{"compound": "Ir2S7", "space_group": "P2_1/m", "method": "HSE06 hybrid DFT", "calculated lowest direct bandgap [eV]": 1.99}
{"compound": "HfW2O8", "space_group": "C2/m", "method": "HSE06 hybrid DFT", "calculated lowest direct bandgap [eV]": 4.98}
{"compound": "Ga4SnSb2Se", "space_group": "I-42m", "method": "HSE06+D3", "calculated lowest direct bandgap [eV]": 0.85, "calculated Eg^SOC [eV]": 0.67, "density [g/cm3]": 5.59, "formation energy ΔEcp relative to the most competing phases [meV per atom]": 52}
{"compound": "Rb2SiS3", "space_group": "C2/m", "method": "HSE06 hybrid DFT", "calculated lowest direct bandgap [eV]": 3.99, "calculated Eg^SOC [eV]": 3.91}
{"compound": "MgSi12O24", "space_group": "P1", "system": "treated as non-magnetic", "method": "r2SCAN meta-GGA", "calculated lowest direct bandgap [eV]": 3.15}
{"compound": "Ba2La2Se5", "space_group": "Pnma", "method": "HSE06 hybrid DFT", "calculated lowest direct bandgap [eV]": 2.19, "calculated Eg^SOC [eV]": 2.11}
{"compound": "Ca2Ge", "space_group": "Fm-3m", "method": "HSE06 hybrid DFT", "calculated lowest direct bandgap [eV]": 1.06, "calculated Eg^SOC [eV]": 0.98}
{"compound": "Ca6ZrO8", "space_group": "Fm-3m", "method": "r²SCAN0", "calculated lowest direct bandgap [eV]": 6.91, "density [g/cm3]": 3.55, "formation energy ΔEcp relative to the most competing phases [meV per atom]": 16}
{"compound": "RbSb", "space_group": "P21/c", "method": "r²SCAN+rVV10", "calculated lowest direct bandgap [eV]": 0.93, "experiment": "RbSb (P212121): band gap 0.88 eV"}
{"compound": "thortveitite-type In2Si2O7", "method": "HSE06 hybrid DFT", "calculated lowest direct bandgap [eV]": 4.84, "calculated Eg^SOC [eV]": 4.76}
{"compound": "Cu2ZnSiTe3S", "space_group": "Cm", "method": "HSE06 hybrid DFT", "calculated lowest direct bandgap [eV]": 1.26}
{"compound": "GaTa3O9", "space_group": "C2/c", "method": "HSE06 hybrid DFT", "calculated lowest direct bandgap [eV]": 5.56, "density [g/cm3]": 5.82, "formation energy ΔEcp relative to the most competing phases [meV per atom]": 183}
{"compound": "Ba6VO8", "space_group": "Fm-3m", "method": "HSE06 hybrid DFT", "calculated lowest direct bandgap [eV]": 2.41}
{"compound": "Mg2HgS3", "space_group": "Cc", "method": "HSE06 hybrid DFT", "calculated lowest direct bandgap [eV]": 2.83, "calculated Eg^SOC [eV]": 2.82}
{"compound": "LiHgI3", "space_group": "Cmc2_1", "method": "HSE06+D3", "calculated lowest direct bandgap [eV]": 2.69, "calculated Eg^SOC [eV]": 2.36, "density [g/cm3]": 5.98, "formation energy ΔEcp relative to the most competing phases [meV per atom]": 9}
{"compound": "rock-salt NaCl", "space_group": "Fm-3m", "method": "HSE06 hybrid DFT", "calculated lowest direct bandgap [eV]": 6.65, "experiment": "band gap 8.44 eV (rock salt (B1))"}